At the r2SCAN ΔSCF level, an In atom (neighbours O at 2.03, 2.04, 2.07 and 2.25 Å; nearest metal Ga at 3.25 Å) in a-InGaZnO4 (low density, 4.75 g/cc) (defect-free, quenched sample 3) (remark: not checked against measurements; a learned potential made the glass) shows a core-level In 3d binding-energy shift (relative to its element's mean in the defect-free film) of 0.40 eV.
According to transition-state theory on HSE06-D3(BJ)//r2SCAN+rVV10, the reaction O-H* + MoCl5 → O-MoCl4* + HCl on amorphous TiO2 surface bearing 4.1 OH groups per nm² (1.46 nm² cell, gas at 10 Pa) (remark: r2SCAN+rVV10 missed its lab check on sticking probabilities; includes a surface proton's move; one patch of a glass that a learned potential made; with estimated vibrations) has a log10 of the net rate per site in s⁻¹, ignoring competing reactions (150 °C) of 4.2, a log10 of the net rate per site in s⁻¹, ignoring competing reactions (250 °C) of 4.1, a log10 of the net rate per site in s⁻¹, ignoring competing reactions (350 °C) of 4.1 and a log10 of the net rate per site in s⁻¹, ignoring competing reactions (450 °C) of 4.1.
At the BEEF-vdW on rev-vdW-DF2 geometries level, an ordered monolayer of the phosphonic acid C8H19O3P (R-PO(OH)2 → RPO3H* + ½ H2, R = octyl) on bare TiN(100) surface (3.74 molecules per nm², 1 per cell) (remark: this kind of calculation missed its lab check; such changes were mostly too negative) shows a change in work function on coating of 0.52 eV.
According to harmonic transition-state theory on rev-vdW-DF2, the reaction CH3CH* + O* → CH2CH* + OH* on Mo(321) (remark: this method missed its lab check on barriers) has a log10 of the forward rate constant in s⁻¹ (200 °C, per site at unit coverages) of 2.8, a log10 of the forward rate constant in s⁻¹ (300 °C, per site at unit coverages) of 4.5, a log10 of the forward rate constant in s⁻¹ (400 °C, per site at unit coverages) of 5.7 and a log10 of the backward rate constant in s⁻¹ (300 °C, per site at unit coverages) of 3.9.
According to rev-vdW-DF2, the reaction SiH3Cl* → SiH2Cl* + H* on Si-terminated ZrSi2(021) (axes c < a < b) (remark: not checked against measurements) has a reaction energy (each species adsorbed separately) of -1.22 eV.
At the HSE06-D3(BJ)//r2SCAN+rVV10 level, the reaction O-[C4H12NSi]* + MoO2Cl2 → O-MoO2Cl* + [C4H12NSi]Cl at a full inhibitor layer of bis(dimethylamino)dimethylsilane (bound by SiMe2(NMe2)2 + H* → SiC4H12N* + C2H7N; 3.1 per nm²), less one molecule per cell, on amorphous Ta2O5 with 4.7 OH per nm² (1.27 nm² cell) (remark: not checked against measurements; one patch of a glass that a learned potential made; the slab has a lower form) shows a transition-state energy (relative to the separated reactants) of 0.91 eV, an activation barrier (from the adsorbed state) of 1.48 eV, a reaction energy (from the separated reactants to the adsorbed products) of -0.20 eV and a reaction energy (from the separated reactants to the separated products) of -0.15 eV.
At the DFT-PBEsol level, the band of the antisymmetric Si-O stretch of O bonded to C and Si (mixed with the skeletal bend at Si bonded to C and three O; one mode per cell) at the reacting site after the step O-H* + SiPh(OMe)3 → O-SiPh(OMe)2* + MeOH on amorphous SiO2 slab bearing 4.1 OH per square nanometer of surface (1.5 nm² cell) (remark: such values missed their lab check in r2SCAN+rVV10; one small patch, and a learned potential made the glass; the product may have lower forms) shows a harmonic wavenumber of 818 cm-1.
According to ωB97M-V without VV10//ωB97X-D3(BJ), gaseous n-C3F7 (name: heptafluoropropyl radical) has a dipole moment of 0.47 D.
According to detailed balance with unit sticking on optB88-vdW//rev-vdW-DF2, CH3I adsorbed on Al-terminated θ-CuAl2(001) (remark: the same calculation in rev-vdW-DF2 missed its lab check on binding energies) has a log10 of the desorption rate constant in s⁻¹ (200 °C) of 9.3, a log10 of the desorption rate constant in s⁻¹ (300 °C) of 10.2 and a log10 of the desorption rate constant in s⁻¹ (400 °C) of 10.7.
According to r2SCAN+rVV10, (benzene)(1,3-cyclohexadiene)ruthenium adsorbed on bare RuO2(110) (coverage 0.85 per nm², reacted: 1 of its C on 1 O, rearranged, and in the adsorbate 1 C-H bond opened and 1 Ru-H bond formed) (remark: this method missed its lab check; the slab's magnetism is unchecked; the slab's magnetism is probably much exaggerated; other products may be lower) has a reactive adsorption energy from the gas (negative if exothermic) of -1.86 eV.
According to HSE06 (relaxed in HSE06), a peroxide-type STH defect (q = +2) in a-InGaZnO (In/Ga/Zn = 2/1/3) (on atoms within a few Å of an O site at the top of the valence band, originally bonded to Zn at 1.89 Å, Zn at 1.92 Å, Zn at 1.96 Å, In at 2.11 Å) (remark: a learned potential made the glass; not checked against measurements, and a related check on crystals missed; one site in one model) has an effective correlation energy U of -1.05 eV.
According to r2SCAN on HSE06 geometries, a B-on-Ge substitution adjacent to a Si-site vacancy in zinc-blende Si0.5Ge0.5 (an ordered alloy, charge -1, spin 1, about C3v symmetry) (remark: the ground state is unsure) has a net spin on all the B atoms of 0.00 electrons, a net spin on all the Ge atoms of 1.32 electrons and a net spin on all the Si atoms of 0.68 electrons.
At the HSE06 at r2SCAN's lattice level, a N-site vacancy adjacent to a H interstitial in β-Si3N4 [P6_3/m, no. 176] (charge -3, Cs symmetry, local vibrational mode: the 2nd highest of 2, a bend or wag of H across its bond to Si, in a phonon gap) (remark: its lab check passed, but had no case like this) shows a harmonic wavenumber of 796 cm-1.
According to RPBE//rev-vdW-DF2, Al(CH3)2Cl adsorbed on Ni(111) (remark: the same calculation in rev-vdW-DF2 missed its lab check; a bond is so stretched that an adsorbate may be little more than its pieces; a pose with a barely broken bond is lower; some starts fell apart, so it may be short-lived) has an adsorption energy (negative if bound) of -0.17 eV and a formation energy (against Al(s), CH4(g), HCl(g) and H2(g)) of 0.08 eV.
At the DFT-HSE06 level, interstitial H in C [Fd-3m] (charge 0, spin 1/2, about D3d symmetry, nucleus: C with 4 C at 1.54 to 1.56 Å, 2.53 Å from the atom with the most spin, mean of 12 alike) shows an isotropic ¹³C hyperfine coupling a of 5.88 MHz, an axial ¹³C hyperfine coupling b (A∥ = a + 2b) of 0.81 MHz, a net spin on the atom (in its Voronoi cell) of 0.005 electrons, a net s spin on the atom (in its PAW sphere) of 0.001 electrons and a net p spin on the atom (in its PAW sphere) of 0.002 electrons.
At the ωB97M-V//ωB97X-D3(BJ) level, the gas-phase dissociative electron attachment e⁻ + BCl3(thf) → BCl3⁻ + THF (thf: tetrahydrofuran) (remark: not checked against measurements) shows a thermochemical threshold energy at 0 K of 0.37 eV.
At the r2SCAN+rVV10 level, an 8-layer WS2 slab with the stacking sequence AbA BcB CaC AbA BcB CaC AbA BcB (sites lettered from the bottom, anions in capitals) (remark: not checked against measurements) shows a share of the conduction band minimum on layer 3 from the bottom of 0.00 %, a share of the conduction band minimum on layer 4 from the bottom of 0.00 %, a share of the conduction band minimum on layer 5 from the bottom of 0.00 %, a share of the conduction band minimum on layer 6 from the bottom of 0.00 %, a share of the conduction band minimum on layer 7 from the bottom of 0.00 % and a share of the conduction band minimum on layer 8 from the bottom of 0.00 %.
At the r2SCAN-D4//ωB97X-D3(BJ) level, the gas-phase dissociative electron attachment e⁻ + HfCl3(NHMe) → HfCl2(NHMe)⁻ + Cl (remark: not checked against measurements) shows a thermochemical threshold energy at 0 K of 4.61 eV.
According to r2SCAN ΔSCF on r2SCAN+rVV10 geometries, a Ge atom (in Cl2Ge; bonded to 2 Cl, and to Si of the surface) of reacted GeCl4 (split into Cl2Ge (on Si) and 2 × Cl (on Si)) on clean Si(100)-p(2×2) surface with asymmetric dimers (coverage 0.85 per nm²) (remark: its lab check passed, but had no case like this; a 3p hole stands in for the 3d one; other products may be lower; less sure, as electrons probably drifted into a level that the hole pulls down) has a core-level Ge 3d5/2 binding energy (from the vacuum level of the adsorbate-free surface, calibrated to one measured line) of 35.70 eV.
At the ωB97M-V//ωB97X-D3(BJ) level, the gas-phase dissociation BMe2(iPr) → BMe2 + iPr (remark: not checked against measurements) shows a bond dissociation energy at 0 K of 4.13 eV.
At the r2SCAN-D4//PBE0-D3(BJ) level, the gas-phase reaction Mo(iPr-amd)3 + NH3 → Mo(NH2)(iPr-amd)2 + HiPr-amd (iPr-amd: N,N'-diisopropylacetamidinato) (remark: not checked against measurements; the saddle lies below the separated products; the barrier from the reactants' complex may be much higher) shows an activation enthalpy at 298 K (one step, from separated reactants) of 5.9 kJ/mol.
According to r2SCAN + SOC, cubic Lu4NiGa12 [Im-3m, no. 229] (r2SCAN structure) has a ballistic conductance per area (across the (001) plane) of 0.216 ×10¹⁵ S/m², a ballistic conductance per area (across the (110) plane) of 0.218 ×10¹⁵ S/m² and a ballistic conductance per area (across the (111) plane) of 0.223 ×10¹⁵ S/m².
According to r2SCAN ΔSCF, an O atom (neighbours Zn at 1.94 Å (which has 4 O), Zn at 1.96 Å (4 O), Zn at 2.00 Å (4 O), In at 2.20 Å (6 O)) in amorphous In-Zn oxide (In:Zn = 1:5) (defect-free, quenched sample 1) (remark: not checked against measurements; a learned potential made the glass) has a core-level O 1s binding-energy shift (relative to its element's mean in the defect-free film) of 0.18 eV.
At the DD-r2SCAN level, a Mo-on-Zr substitution in monoclinic ZrO2 [P2_1/c, no. 14] (net spin 0 μB at charge +2 and 1 μB at charge +1) (remark: the host also self-traps holes; such values missed their lab check) shows a vertical emission energy if radiative (hole capture at charge +1) of 1.43 eV and a vertical photoionization energy (hole release from charge +2) of 3.36 eV.
At the DFT-r2SCAN level, a missing Si atom close to the Si3N4/Si(001) heterointerface (9.3 Å into the Si from interface 2, at a site bonded to 4 Si) (remark: one site in one model; a nearby site is lower; a lower state of another sort isn't counted; the defect moves or rebonds away from this site; the same calculation in HSE06 missed its lab check) shows an effective correlation energy U (charge 0) of 0.47 eV, an effective correlation energy U (charge -1) of 0.21 eV and an effective correlation energy U (charge -2) of 0.67 eV.
At the r2SCAN + Boltzmann transport with a constant relaxation time level, C49 HfGe2 (r2SCAN structure, axes c < a < b) (remark: this method missed its lab check on Hall coefficients for a constant mean free path; so anisotropic that a polycrystal's value can lie far from the mean) shows an ordinary weak-field Hall coefficient at 295 K (negative if electron-like) (field along a) of -24.5 ×10⁻¹⁰ m³/C, an ordinary weak-field Hall coefficient at 295 K (negative if electron-like) (field along b) of -4.30 ×10⁻¹⁰ m³/C, an ordinary weak-field Hall coefficient at 295 K (negative if electron-like) (field along c) of -27.9 ×10⁻¹⁰ m³/C and an ordinary weak-field Hall coefficient at 295 K (negative if electron-like) (averaged over directions) of -18.9 ×10⁻¹⁰ m³/C.
At the optB88-vdW on rev-vdW-DF2 geometries level, an ordered monolayer of the phosphonic acid C12H24F3O3P (R-PO(OH)2 → RPO3H* + ½ H2, R = 12,12,12-trifluorododecyl) on clean W(110) (4.04 molecules per nm², 2 per cell) (remark: not checked against measurements; noisy by about 0.05 eV) shows a work function of the uncoated surface of 5.07 eV.
At the LDA on r2SCAN+rVV10 geometries level, the 180° DW on (21-30) in wurtzite-type Ga0.500Sc0.500N (an IDB* with a kink every 2½ cells, whose step moves those kinks, one random arrangement of 216 sites) (remark: not checked against measurements) shows a wall energy of 191 mJ/m².
According to r2SCAN+rVV10, SiMe3F adsorbed on bare NiAl(110) (coverage 1.08 per nm², intact) (remark: this method missed its lab check) has an adsorption energy (negative if bound) of -0.48 eV.
According to HSE06-D3(BJ)//r2SCAN+rVV10, the reaction CH3* + H* → CH4(g) (recombinative desorption) at the two atoms of one dimer (Ge-CH3 and Ge-H) on otherwise adsorbate-free Ge(001)-(2×1) (2.56 nm² cell) (remark: r2SCAN+rVV10 missed its lab check on barriers) has an activation barrier of 2.54 eV and a reverse barrier (from the adsorbed products) of 1.66 eV.
At the DD-RSH-CAM + a hydrogenic model with r2SCAN's band mass level, a P-on-Si substitution in hexagonal MoSi2 (remark: an unsure finite-size correction; this method missed its lab check) shows a transition level above valence band (+1/0) of 0.36 eV and a transition level below conduction band (+1/0) of 0.00 eV.
At the scalar-relativistic LDA level, an isolated Y⁰–In⁰ atom pair (lowest electronic state found, relative to the separate atoms) (remark: not checked against measurements) shows an interaction energy (1.3 Å apart) of 65.83 eV, an interaction energy (1.4 Å apart) of 44.72 eV, an interaction energy (1.5 Å apart) of 30.35 eV, an interaction energy (1.6 Å apart) of 20.52 eV, an interaction energy (1.8 Å apart) of 9.119 eV and an interaction energy (2 Å apart) of 3.465 eV.